Simulation summary

We ran B3LYP-D4/C-PCM with 12 explicit outer waters on the [Fe(C5H11NO2S)(OH)(H2O)4]2+ cation in aqueous media (octahedral, sextet, ligand bound by 1 carboxyl O, protonated at amine N; ligand, in any protonation state: L-methioninate) and found that its mean Fe–O_carboxyl distance is 2.023 Å, its average Fe–O distance to the hydroxo ligands is 1.899 Å, its mean Fe–O(aqua) distance is 2.092 Å, its H-bond count with outer waters (solute as donor) is 10 and its total number of HBs accepted from the outer solvating waters is 3.